First-principles data

a free-standing (210) film of 16 cation layers cut from rock salt (Fm-3m) MgO, 2×1 cell, with 4 H2O taken up on each face per 39 Å² cell | r²SCAN+rVV10 (remark: not checked against measurements) | energy relative to the bulk rock salt (Fm-3m) phase and free H2O at 0 K: -94.2 meV per cation